Calculated properties

gaseous PtH(CH2CHCH2)2(SiCl3) by ωB97X-D3(BJ) → μ 5.26 D
gaseous Al2Co(acac)4(OiPr)4, from the crystal structure (C2/c, Z = 2, primitive cell) by rev-vdW-DF2 → μ 0.00 D, average Al–O bond length 1.900 Å, average Co–O bond length 1.953 Å